Task: estimate the r²SCAN result for half-Heusler ZrIrAs.
Answer: energy of formation -1.07 eV/atom

Q: What does HSE give for TiRh2Si (space group I4/mmm) (remark: doubtful: it includes the strain energy of another functional's geometry)?
A: The energy of formation is -1.15 eV/atom.

Task: estimate the SevenNet-l3i5 (machine-learned potential) result for Co1 Cu3 Sc4 (space group P4/mmm, tetragonal).
Answer: energy of formation -0.33 eV/atom

Task: estimate the r²SCAN+D3(BJ) result for a 2D slab of As2 S1 Se2 (space group R-3m, rhombohedral) (1L).
Answer: energy of formation -0.07 eV/atom

Task: estimate the r²SCAN+D3(BJ) result for F3 H3 In1 N1 (space group Aem2, orthorhombic) (remark: doubtful: it includes the strain energy of another functional's geometry).
Answer: energy of formation -1.67 eV/atom

Task: estimate the LDA result for Ag1 Cd2 Ga1 O4 (space group I-42m, tetragonal) (remark: doubtful: it includes the strain energy of another functional's geometry).
Answer: energy of formation -1.19 eV/atom

Task: estimate the GGA-PBEsol result for In1 Lu1 Pd6 Sc3 Y1 (space group Imm2, orthorhombic).
Answer: energy of formation -0.84 eV/atom

Q: What does r²SCAN+D3(BJ) give for a sheet of WMoS3Te (space group Pm) (1 layer)?
A: The energy of formation is -0.71 eV/atom.

Task: estimate the GGA-PBEsol result for Cu7 Ga2 Zn2 (space group Imm2, orthorhombic).
Answer: energy of formation -0.05 eV/atom

Q: What does SOGGA give for Al3 Co1 Ni1 W3 (space group P-62c, hexagonal) (remark: doubtful: it includes the strain energy of another functional's geometry)?
A: The energy of formation is 0.05 eV/atom.

Q: What does HSE give for Ag1 Al8 (space group I4/mmm, tetragonal) (remark: doubtful: it includes the strain energy of another functional's geometry)?
A: The energy of formation is 0.02 eV/atom.

Task: estimate the PET-OMAD-S (machine-learned potential) result for TiNbGaC (space group P-6m2).
Answer: energy of formation -0.74 eV/atom